{"formula": "Ta2N", "sg": "P-31m", "case": "C trapped at a vacancy of N, the lowest of the inequivalent N sites, C next to 6 Ta", "xc": "DFT (r2SCAN)", "shortest C-Ta distance [Å]": 2.17, "distance of C from the nearest ideal N site (a vacated one) [Å]": 0.00}